Calculated properties

AuPt3 in Pmmm
functional: PBEsol
density of states N(E) averaged over approximately EF ± 0.2 eV: 1.383 states/eV per atom
⟨vF⟩: 3.233 10⁵ m/s
orientationally averaged unscreened plasma frequency: 6.276 eV
directionally averaged resistivity–mean free path product: 5.959 10⁻¹⁶ Ω m²

NiAsS4 in C2/m
functional: rVV10
density of states N(E) averaged over approximately EF ± 0.2 eV: 0.623 states/eV per atom
isotropic shear modulus μ (Hill approximation): 16.61 GPa
isotropic Young's modulus in the Voigt–Reuss–Hill (VRH) scheme: 44.21 GPa
ν_VRH: 0.331

TiIr2 in Cmmm
functional: HISS
density of states N(E) averaged over approximately EF ± 0.2 eV: 0.390 states/eV per atom

VSeTe in P3m1
functional: r2SCAN+rVV10
density of states N(E) averaged over approximately EF ± 0.2 eV: 0.642 states/eV per atom
⟨vF⟩: 2.209 10⁵ m/s
spin polarization near EF: 78.42 %
maximum site-projected spin moment: 1.502 μB

TiV2 in Cmmm
functional: BEEF-vdW
density of states N(E) averaged over approximately EF ± 0.2 eV: 1.593 states/eV per atom

WTiSi3C5 in P3m1, -2.4% uniaxial strain along [11-20], other dimensions held
functional: PBEsol
remark: doubtful: the cells may differ in a second way, such as a distortion that only some of them made, so their differences needn't come from the stated change
density of states N(E) averaged over approximately EF ± 0.2 eV: 0.246 states/eV per atom
E(ε) − E(0): 4.900 meV per atom
uniaxial stress (tension positive): -8.412 GPa

Zr2NiAg in Fm-3m
functional: LDA
density of states N(E) averaged over approximately EF ± 0.2 eV: 1.262 states/eV per atom
⟨vF⟩: 3.310 10⁵ m/s

Tl2Ga2AlAs5 in R3m, on the lattice of Tl2Ga2AlSb5
functional: PBEsol
density of states N(E) averaged over approximately EF ± 0.2 eV: 0.092 states/eV per atom

ordered Sr0.5Ca0.5Br in R-3m, -3% uniaxial strain along [1-100]
functional: optB86b-vdW
density of states N(E) averaged over approximately EF ± 0.2 eV: 0.599 states/eV per atom
⟨vF⟩: 3.320 10⁵ m/s

ordered Sn0.4Ge0.2Si0.4 in R-3m, -0.8% biaxial strain in the (0001) plane
functional: r2SCAN+SOC
density of states N(E) averaged over approximately EF ± 0.2 eV: 0.110 states/eV per atom
E(ε) − E(0): 1.470 meV per atom
mean in-plane stress σ∥ (positive = tensile): -1.077 GPa

YLu3Sb2Te2 in Cm
functional: r2SCAN
density of states N(E) averaged over approximately EF ± 0.2 eV: 0.397 states/eV per atom

Ba2CuSe3 in Immm
functional: r2SCAN+D4
density of states N(E) averaged over approximately EF ± 0.2 eV: 0.122 states/eV per atom